Calculated properties

[transition-state theory on ωB97M-V//r2SCAN+rVV10] amorphous HfO2 with 6.7 OH per nm², reaction O-H* + ZnEt2 → O-ZnEt* + C2H6 (ZnEt2 = diethylzinc) at a full inhibitor layer of butanethiol (bound by BuSH + OH* → C4H9S* + H2O; 3.3 per nm²), less one molecule per cell,, 1.19 nm² cell, gas at 10 Pa (remark: not checked against measurements; one patch of a glass that a learned potential made; with estimated vibrations): Arrhenius activation energy at 250 °C, relative to the adsorbed state = 0.62 eV, log10 of the forward rate constant from the adsorbed state (s⁻¹) at 250 °C = 6.1, log10 of the back-reaction rate constant in s⁻¹ at 250 °C = -6.1, Arrhenius desorption energy E_des of the gaseous product, T = 250 °C = 0.36 eV, 250 °C desorption rate constant of the gaseous product, as log10(k/s⁻¹) = 11.2, log10 of the reactive uptake coefficient at 250 °C = -4.2